Simulation summary

[DFT (r2SCAN)] YSc2Zr2N5 (R3m): spread of the SC gap Δ(k) over the FS (r2SCAN, incl. any SOC correction) = 35 %, r2SCAN London penetration depth λL in the clean limit, including any SOC correction = 45 nm, coherence length ξ of the defect-free superconductor from r2SCAN, with any correction for spin-orbit interaction = 615 nm, electron–phonon coupling constant times mean square phonon energy (r2SCAN, including any spin–orbit correction) = 905 meV², logarithmic average phonon frequency ω_log = 39.4 meV
[DFT (r2SCAN)] ZrNb₂C₃ (P3̄m1): spread of the SC gap Δ(k) over the FS (r2SCAN, incl. any SOC correction) = 20 %, London penetration depth λL in the clean limit = 48 nm, coherence length ξ of the defect-free superconductor from r2SCAN, with any correction for spin-orbit interaction = 66 nm, electron–phonon coupling constant times mean square phonon energy (r2SCAN, including any spin–orbit correction) = 1233 meV², logarithmic average phonon frequency ω_log in r2SCAN, including any spin-orbit correction = 29.0 meV
[DFT (r2SCAN)] La₄S₂Br₃ (P3̄m1): spread of the SC gap Δ(k) over the FS (r2SCAN, incl. any SOC correction) = 53 %, r2SCAN London penetration depth λL in the clean limit, including any SOC correction = 80 nm, coherence length ξ of the defect-free superconductor from r2SCAN, with any correction for spin-orbit interaction = 357 nm, electron–phonon coupling constant times mean square phonon energy (r2SCAN, including any spin–orbit correction) = 90 meV², logarithmic average phonon frequency ω_log in r2SCAN, including any spin-orbit correction = 9.5 meV
[DFT (r2SCAN)] α-ThSi2-type lanthanum disilicide (I4₁/amd): spread of the SC gap Δ(k) over the FS (r2SCAN, incl. any SOC correction) = 22 %, r2SCAN London penetration depth λL in the clean limit, including any SOC correction = 49 nm, coherence length ξ of the defect-free superconductor from r2SCAN, with any correction for spin-orbit interaction = 323 nm, electron–phonon coupling constant times mean square phonon energy (r2SCAN, including any spin–orbit correction) = 367 meV², logarithmic average phonon frequency ω_log in r2SCAN, including any spin-orbit correction = 19.9 meV